Simulation summary

crystal  case  theory  remark  reaction energy (from the separated reactants to the product) [eV]
Si(100)-(2×1), with one H on each dimer atom  etch step H(g) → H (on the site's own Si), with the surface's Ge-Si (the named bond) parted (the first reaction of H• near the Si-Ge back bond of (*Ge)(*Si)(*SiH)SiH; Ge in place of one of the site's Si neighbours), 1.18 nm² cell  r²SCAN+rVV10  not checked against measurements  -1.13